Simulation summary

P-31c Ti6O(0001) on P6322 BaAl2O4(0001); r2SCAN+rVV10; shortest distance across 2.02 Å; interface dipole 1.88 eV
cubic SiGe(110)/rhombohedral KErTe$_{2}$(10$\bar{1}$4) interface; r2SCAN+rVV10; work of separation 0.681 J/m²; shortest distance across 2.64 Å; interface dipole 1.16 eV
hexagonal Si$_{3}$N$_{4}$(10$\bar{1}$0)/rock-salt MgO(100) heterojunction; r2SCAN+rVV10 with HSE06 band edges; valence offset (film less substrate) 1.80 eV; conduction offset (film less substrate) 0.897 eV
monoclinic PrNbO$_{4}$(010)/rhombohedral NaNO$_{3}$(10$\bar{1}$1) heterojunction; r2SCAN+rVV10 with HSE06 band edges (remark: 4f levels left out); valence offset (film less substrate) 0.294 eV; conduction offset (film less substrate) 0.402 eV